{"formula": "zinc-blende GaP", "case": "Nb_{Ga}, in its lowest form at each charge", "xc": "DD-r2SCAN", "remark": "the spin is unsure; not checked against measurements", "ε(0/-) − E_v [eV]": 2.19, "pressure coefficient of ε(0/-1) − E_V [meV/GPa]": -8, "pressure derivative of the (0/-1) level depth below the conduction-band minimum [meV/GPa]": -10}
{"formula": "Ti diffusion along the Σ13 (31-40)[0001] symmetric tilt grain boundary in hcp Ru", "xc": "RPBE", "remark": "the same calculation in r2SCAN missed its lab check", "ΔE for moving the solute from its most stable bulk Ru site to the segregation site (negative = downhill) [eV]": -0.79}